Computed values

Hf<sub>2</sub>Nb<sub>2</sub>N<sub>3</sub> in No. 166
functional: DFT (r2SCAN)
volume: 12.6 Å³ per atom

Fe<sub>3</sub>Si<sub>2</sub>O<sub>6</sub>(OH)<sub>3</sub> in No. 157
functional: DFT (r2SCAN)
volume: 10.5 Å³ per atom

Cu<sub>3</sub>Te<sub>2</sub> in No. 99
functional: r2SCAN+rVV10
volume: 19.2 Å³ per atom

BaSr2Bi2 in P-3m1
functional: DFT (PBE)
volume: 45.2 Å³ per atom